DFT results

DFT (r2SCAN) run on 4H-SiC (P63mc), P on Si's site next to interstitial C, 4H polytype, charge +1, Cs symmetry, atom: the defect's P, with 4 C as neighbours (remark: the ground state's spin is unsure) finished: on-site force constant (stiffest axis, with all other atoms held) = 42.1 eV/Å², on-site force constant (middle axis, with all other atoms held) = 32.0 eV/Å², on-site force constant (softest axis, with all other atoms held) = 27.1 eV/Å²
DFT (r2SCAN) run on Si, N–C complex (N_Si–C_i), charge -1, C1 symmetry, atom: the defect's C, with 4 Si as neighbours finished: on-site force constant (stiffest axis, with all other atoms held) = 16.4 eV/Å², on-site force constant (middle axis, with all other atoms held) = 14.8 eV/Å², on-site force constant (softest axis, with all other atoms held) = 12.6 eV/Å²
DFT (r2SCAN) run on α-quartz SiO2 (P3221), B on Si's site next to F on O's site, charge 0, C1 symmetry, atom: the defect's F, with 1 Si as neighbours finished: on-site force constant (stiffest axis, with all other atoms held) = 35.6 eV/Å², on-site force constant (middle axis, with all other atoms held) = 4.18 eV/Å², on-site force constant (softest axis, with all other atoms held) = 3.37 eV/Å²
DFT (r2SCAN) run on monoclinic HfO2 (P21/c), Si on Hf's site next to Sn on Hf's site, charge 0, C1 symmetry, atom: the defect's Si, with 4 O as neighbours finished: on-site force constant (stiffest axis, with all other atoms held) = 42.2 eV/Å², on-site force constant (middle axis, with all other atoms held) = 38.6 eV/Å², on-site force constant (softest axis, with all other atoms held) = 26.3 eV/Å²
DFT (r2SCAN) run on β-Ga2O3 (C2/m), Be on Ga's site next to C on O's site, charge +3, at a 6-fold site of Ga and a 4-fold site of O, C1 but nearly Cs symmetry, atom: the defect's Be, with 4 O and 2 Ga as neighbours finished: on-site force constant (stiffest axis, with all other atoms held) = 20.5 eV/Å², on-site force constant (middle axis, with all other atoms held) = 12.9 eV/Å², on-site force constant (softest axis, with all other atoms held) = 7.89 eV/Å²
DFT (r2SCAN) run on sapphire (Al2O3), H at an interstitial site, charge +1, C1 symmetry, atom: the defect's H, with 1 O as neighbours finished: on-site force constant (stiffest axis, with all other atoms held) = 34.2 eV/Å², on-site force constant (middle axis, with all other atoms held) = 5.95 eV/Å², on-site force constant (softest axis, with all other atoms held) = 2.85 eV/Å², harmonic zero-point energy with H less that with D = 91 meV